Calculations on the aqueous half-reaction [VOF(H2O)4]⁺ + e⁻ ⇌ [VF(OH)2(H2O)3] with r²SCAN-D4/SMD//B3LYP-D4 with no outer waters and a literature proton hydration energy (remark: the same calculation in ωB97M-V/SMD missed its lab check; the method's mean absolute error on like measurements is 0.26 V) yield a standard reduction potential vs SHE of -0.23 V.
Calculations on the electrode reaction [Co(C$_{3}$H$_{4}$N$_{2}$)(H$_{2}$O)$_{5}$]³⁺ + e⁻ ⇄ [Co(C$_{3}$H$_{4}$N$_{2}$)(H$_{2}$O)$_{5}$]²⁺ (aqueous) (ligand, in any protonation state: imidazole) with ωB97M-V/C-PCM//B3LYP-D4 with no outer waters and a literature proton hydration energy (remark: the same calculation in ωB97M-V/SMD missed its lab check; a species may have a lower form) yield a standard reduction potential vs SHE of 3.06 V.
Calculations on the [Cu(C$_{6}$H$_{15}$NO$_{3}$)(H$_{2}$O)]²⁺ + e⁻ ⇌ [Cu(C$_{6}$H$_{15}$NO$_{3}$)(H$_{2}$O)]⁺ couple (aq) (ligand, in any protonation state: triethanolamine) with PBE0-D3(BJ)/SMD//B3LYP-D4 with no outer waters and a literature proton hydration energy (remark: the same calculation in ωB97M-V/SMD missed its lab check; the method's mean absolute error on like measurements is 0.38 V; a structure keeps a stray imaginary mode) yield a standard reduction potential vs SHE of 0.14 V.
Calculations on the aqueous reduction [VO$_{2}$F$_{3}$]²⁻ + H⁺ + e⁻ → [VOF$_{3}$(OH)]²⁻ with LC-ωPBE-D3(BJ)/SMD//B3LYP-D4 with no outer waters (remark: the same calculation in ωB97M-V/SMD missed its lab check; the method's mean absolute error on like measurements is 0.44 V) yield a standard reduction potential vs SHE of 0.91 V.